Simulation summary

Electrons in Ga2S3 (space group No. 44) was studied in r²SCAN + spin-orbit coupling, where its 900 K Seebeck coefficient when doped to 1e+18 carriers per cubic centimeter equals -509 μV K⁻¹, its 900 K Seebeck coefficient when doped to 1e+19 carriers per cubic centimeter equals -317 μV K⁻¹ and its 900 K Seebeck coefficient when doped to 1e+20 carriers per cubic centimeter equals -173 μV K⁻¹.